First-principles data

In substituting for Ga (next to 4 Sb) in Ga2AlAsSb2 (space group P21) (1 in 8) was studied in PBEsol+D3(BJ) (remark: doubtful: it includes the strain energy of another functional's geometry), where its substitution energy equals 0.3 eV.

Within PBEsol, Heusler MnCo2Si (110) (d_slab = 7.9 Å) is found to have a surface energy of 2.5 J/m².

ZrTiSi2 (space group Pmc2_1, #26) was studied in PET-OMat-S (machine-learned potential), where its energy of formation equals -0.8 eV per atom.

Ti3Co2PdGe3 (space group Amm2, #38) was studied in PBEsol, where its density of states within about 0.4 eV of the Fermi level equals 0.813 states/eV per atom, its spin polarisation near the Fermi level equals -0.47 %, its largest spin moment on one atom equals 0.221 μB and its energy of mixing from TiPdGe and TiCoGe in the P31m structure equals 13.81 meV/atom.

Within PBE, NiAs-type IrSn (10-10) (d_slab = 13.8 Å) is found to have a density of states within about 0.2 eV of the Fermi level of 0.451 states/eV per atom.

Within PBEsol, HfTiO4 (space group I-4m2, #119) is found to have a mean electronic relative permittivity of 5.414, a long-wavelength refractive index (mean over directions) of 2.327 and a birefringence (extraordinary less ordinary index) of -0.143. Experimentally, HfTiO4 (orthorhombic, Pbcn) has a refractive index of 2.08 (film, at 550 nm, as deposited, XPS Hf:Ti 0.48:0.52).

Within SCAN, HfGeZrTiO8 (space group I-4, #82) is found to have a calculated band gap of 3.6 eV.

Within LDA, a S_P center in zinc blende BP (on 1 of 27 sublattice sites) is found to have a calculated widest gap near the Fermi level of 1.119 eV and a calculated gap between filled and empty levels of 0.000 eV. Measurements on undoped BP (adamantine, F-43m) find a band gap of 2.0 eV (300 K).

Within PBE, an O_N center (next to 6 Al) in ScAl3N4 (space group Pm-3m, #221) (12.5% O-doped) is found to have a lattice constant a of 4.238 Å, a mean distance from the doped site to its 6 nearest neighbours of 2.173 Å and a change in volume per atom of 1.347 %.

GaAlNP (11-20) (space group P3m1, #156) (d_slab = 6.9 Å) was studied in AM05, where its ionization potential equals 5.2 eV.

Within PBE+D3(BJ), an isolated sheet of CdCl2 (space group R-3m, #166) (number of layers: 1) is found to have an ionization potential of 8.0 eV.

A V_S^{0} center in AuCrS2 (space group R-3m, #166) (calculated in a cell of 32 atoms) was studied in PBEsol, where its mean outward shift of the defect site's first shell of neighbours equals -0.467 Å and its largest shift of a host atom equals 1.826 Å.